Compound & Space group & System & Method & Remark & Result \\
\hline
zinc-blende gallium phosphide & - & - & HSE06 with spin-orbit coupling where it matters, at 300 K & - & hole density-of-states effective mass (HSE06) 0.88 m_e \\
double perovskite lanthanum magnesium titanate & - & - & r2SCAN+rVV10 & - & G 93 GPa; modulus of elasticity in tension 234 GPa \\
Ag$_{8}$MnSb$_{7}$S$_{8}$ & P1, No. 1 & - & r2SCAN+rVV10 & - & G 12 GPa; modulus of elasticity in tension 34 GPa \\
MgCuZn & Imma, No. 74 & - & r²SCAN & - & lowest antisite pair formation energy 0.06 eV \\
LaAu & Pnma & (210) surface & r²SCAN & - & r2SCAN-calculated hydrogen adsorption energy ΔE_H -0.38 eV; energy of adsorption of CO (r²SCAN meta-GGA) -1.51 eV; r²SCAN adsorption energy difference ΔE_H − ΔE_CO 1.13 eV \\
ScMgNi & Cmcm, No. 63 & - & r²SCAN & - & G 29 GPa; modulus of elasticity in tension 76 GPa \\
(110) LaZnGa$_{3}$ surface & I4mm, No. 107 & - & r²SCAN & - & vacuum work function 3.7 eV \\
(11-20) Sr$_{2}$Pd$_{12}$Ga$_{7}$ surface & P-6, No. 174 & - & r²SCAN & - & surface energy γ 1.3 J m-2 \\
(110) LiCuIn$_{4}$ surface & I4/mcm, No. 140 & - & r²SCAN & - & surface energy γ 0.5 J m-2 \\
silver indium telluride & P-4m2, No. 115 & elements: metals & r2SCAN+rVV10 & - & lowest antisite pair formation energy 0.66 eV \\
ZrTe & P4/nmm & - & r²SCAN & - & compression modulus 42 GPa \\
SrMg2Cu2 & C2/m & - & r²SCAN & - & density 3.80 g/cm^3; energy relative to the most stable decomposition products 48 meV atom⁻¹; cohesive energy (E$_{coh}$) 2.67 eV/atom; density of states at the Fermi level 0.47 per eV per atom \\
YAP (yttrium orthoaluminate) & - & - & HSE & - & calculated energy band gap 7.4 eV \\
(116) Zr$_{5}$Hg$_{2}$In surface & I4/mmm, No. 139 & - & r²SCAN & - & surface energy γ 1.6 J m-2 \\
Co2Ni4Cu & R-3m & - & r²SCAN & the magnetic order is undecided & highest magnetic moment on any atom 2.00 μB; saturation magnetic polarisation J$_{s}$ 1.01 T; absolute DOS spin polarization at E$_{F}$ 69 %; lowest energy among non-FM spin configurations, referenced to FM 1 meV per magnetic atom \\
BeCdSi$_{2}$P$_{4}$ & I-4, No. 82 & - & r²SCAN & - & ΔE$_{f}$ -0.3 eV/atom \\